{"formula": "monoclinic ZrO2", "sg": "P21/c", "case": "N on O's site, on the 4e site with 3 Zr + 1 O neighbours at a mean 2.21 Å", "xc": "r²SCAN", "remark": "the spin is unsure", "N site-projected magnetic moment inside the PAW augmentation sphere, defect charge +2 [μ_B]": 0.50, "N site-projected magnetic moment inside the PAW augmentation sphere, defect charge 0 [μ_B]": 0.52}
{"formula": "monoclinic hafnium dioxide", "case": "N interstitial defect (N(i))", "xc": "r²SCAN", "remark": "the spin is unsure; a lower state may be missing", "N site-projected magnetic moment inside the PAW augmentation sphere, defect charge 0 [μ_B]": 0.49}
{"formula": "YAG (yttrium aluminum garnet)", "sg": "Ia-3d", "case": "N interstitial defect (N(i))", "xc": "r²SCAN", "remark": "the spin is unsure; a lower state may be missing; this charge state isn't settled", "N site-projected magnetic moment inside the PAW augmentation sphere, defect charge +2 [μ_B]": 0.55, "N site-projected magnetic moment inside the PAW augmentation sphere, defect charge 0 [μ_B]": 0.43}
{"formula": "zinc blende cadmium(II) sulfide", "case": "N dopant on a S site (N(S))", "xc": "r²SCAN", "remark": "the spin is unsure; this charge state isn't settled", "N site-projected magnetic moment inside the PAW augmentation sphere, defect charge +3 [μ_B]": 0.71, "N site-projected magnetic moment inside the PAW augmentation sphere, defect charge +2 [μ_B]": 0.50, "N site-projected magnetic moment inside the PAW augmentation sphere, defect charge 0 [μ_B]": 0.43}